DFT results

r²SCAN+U predicts that triclinic Cr4Ti5Si3O20 (P1, No. 1) has a volume of 10.7 Å³ per atom.
r²SCAN+rVV10 predicts that monoclinic UReO6 (uranium rhenium oxide) (P2_1, No. 4) has a volume of 13.2 Å³ per atom.
r²SCAN+rVV10 predicts that orthorhombic Cs4H2Te (Cmmm, No. 65) has a volume of 44.8 Å³ per atom.
r2SCAN predicts that tetragonal Pd5AgTe (palladium silver telluride) (P4/mmm, No. 123) has a volume of 17.2 Å³ per atom.
r2SCAN predicts that ZrFe3Si2 (P6/mmm) has a volume of 13.5 Å³ per atom.
r2SCAN predicts that cubic NiAlGe (nickel aluminum germanide) (F-43m, No. 216) (spin-restricted) has a volume of 14.6 Å³ per atom.
r2SCAN predicts that Ta3N4 (Pnnm) has a volume of 11.5 Å³ per atom.
r²SCAN+rVV10 gives monoclinic Co2NBr (C2, No. 5) a volume of 15.1 Å³ per atom.